## cubic NbRu₂Al (space group Fm3̄m)
N12 results
density of states within about 0.4 eV of the Fermi level: 0.127 states/eV per atom

## CmPd3 (space group Pm-3m)
GGA-PBEsol results
largest spin moment on one atom: 6.611 μB

## tetragonal ZrAuAl₂ (space group P4/mmm), Pd atom occupying an Au lattice site (PdAu), 1 in 8
r²SCAN results
lattice constant a: 4.169 Å
lattice constant c: 3.985 Å
mean distance from the doped site to its 12 nearest neighbours: 2.874 Å
change in volume per atom: -0.387 %

## orthorhombic manganese(II) selenate (space group Cmcm)
PBEsol0 results
net moment: 0.8 μB/atom

## monoclinic Si₃C₂Ge(010) (space group Cm), 9.3 Å film
HSE results
density of states within about 0.2 eV of the Fermi level: 0.147 states/eV per atom

## ScSbSeTe2 (space group C2/m), sheet, 2 layers
rVV10 results
calculated band gap: 0.9 eV

## hexagonal nickel monoselenide(0001) (space group P6₃/m), 5.6 Å film
DFT-LDA results
remark: doubtful: it includes the strain energy of another functional's geometry
surface energy: 0.6 J/m2

## Fe3Pt4Ni2 (space group C2/m), (100) surface, 3.9 Å film
GGA-PBEsol results
net moment: 1.4 μB/atom

## cubic WIr₃(111) (space group Pm3̄m), 8.9 Å film
MACE-MPA-0 (machine-learned potential) results
surface energy: 2.3 J/m2

## BaMg8Al4 (space group I4/mmm), Ca substituting for Mg (10-fold site), 1 in 32
HSE results
substitution energy: 0.4 eV

## tetragonal BaFeP (space group P4/nmm)
GGA-PBEsol results
volume: 24 Å³/atom

## tetragonal zinc aluminum telluride (space group P4̄2m), Cd atom occupying a Zn lattice site (CdZn), 1 in 4
HSE results
calculated widest gap near the Fermi level: 2.288 eV
calculated gap between filled and empty levels: 2.288 eV

## orthorhombic Mg₅CrSi₆O₁₈ (space group Ima2), far pair
HSEsol results
calculated widest gap near the Fermi level: 3.714 eV
calculated gap between filled and empty levels: 3.714 eV
net spin moment of the cell: 8 μB
largest spin moment on one atom: 3.316 μB

## tetragonal FeCo₄Al₃ (space group P4/mmm), neutral missing Fe atom (VFe), 32-atom cell, from the pure elements
rev-vdW-DF2 results
remark: doubtful: it includes the strain energy of another functional's geometry
defect formation energy: 1.9 eV

## tetragonal FeCoNi₈ (space group P4/m)
r²SCAN results
density: 9.103 g/cm³
mean distance to the nearest neighbour: 2.452 Å
lattice constant a: 5.517 Å
lattice constant c: 3.502 Å
mean distance from Co to its 12 nearest neighbours: 2.462 Å
mean distance from Fe to its 12 nearest neighbours: 2.474 Å

## orthorhombic Sc₃Cu₂Ga₉ (space group Immm), neutral Cu self-interstitial (Cuᵢ), 42-atom cell, from the pure elements
DFT-LDA results
remark: doubtful: it includes the strain energy of another functional's geometry
defect formation energy: 0.7 eV

## triclinic BaCu₈P₄(100) (space group P1̄), 15.1 Å film
HSE results
remark: doubtful: it includes the strain energy of another functional's geometry
surface energy: 0.9 J/m2

## monoclinic Tl₅Br₃I₂ (space group C2/m), neutral missing Tl atom (VTl) (next to 4 Br, 2 I and 1 Tl), 30-atom cell, from the pure elements
HSE results
remark: doubtful: it includes the strain energy of another functional's geometry
defect formation energy: 2.2 eV

## orthorhombic CaPtAs(110) (space group Pmc2₁), 3.9 Å film
EV93 results
ionization energy: 2.4 eV

## cubic LaRhSi (space group P2₁3)
MACE-MPA-0 (machine-learned potential) results
volume: 22 Å³/atom

## Ir4Ni5 (space group I4/mmm), (110) surface, 11.0 Å film
r²SCAN results
mean distance to the nearest neighbour: 2.534 Å
distance between the film's outermost nuclei: 9.056 Å
shortest distance between two atoms: 2.509 Å

## monoclinic Ge₆S₃SeTe₂ (space group Pm), neutral missing S atom (VS) (site 3 of 3), 24-atom cell, from the pure elements
HSE results
remark: doubtful: it includes the strain energy of another functional's geometry
defect formation energy: 2.0 eV

## γ-titanium monoaluminide, Ge atom occupying an Al lattice site (GeAl), 1 in 16
MACE-MPA-0 (machine-learned potential) results
substitution energy: -0.2 eV

## orthorhombic W₃VS₆Se₂ (space group Imm2), As atom occupying a S lattice site (As_{S}) (next to 3 W), 1 in 12
r²SCAN results
remark: doubtful: it includes the strain energy of another functional's geometry
substitution energy: 2.3 eV